First-principles data

According to r2SCAN, In1 O6 Sb1 Zn2 (R3, rhombohedral) has a mean atomic volume of 11 Å³ per atom.
According to r2SCAN, P1 Sb1 Ti2 (P6₃/mmc, hexagonal) has a ρ of 5.72 g/cm³, an energy relative to competing phases of -62 meV/atom, a cohesion energy of 4.84 eV atom⁻¹ and a total density of states (TDOS) at EF of 0.35 per eV per atom.